DFT results

Mn2Fe2PS3 (Amm2), u: 9.0, double counting: fixed, bands: r2scan, kelvin: 600
functional: r2SCAN+DMFT at 600 K with U = 9 eV and a fixed double counting, paramagnetic, with an assumed rate for phonons
ρ (paramagnetic, DMFT, T = 600 K): 467 uOhm cm
paramagnetic-state thermoelectric power at 600 K from dynamical mean-field theory: 10 uV/K